1. UCo2Ge2 (space group #139): r2SCAN DOS within ~0.2 eV of E_F 1.100 states/eV per atom, spin polarization ratio near the Fermi energy 42.93 %, highest spin moment of any atom 2.245 μ_B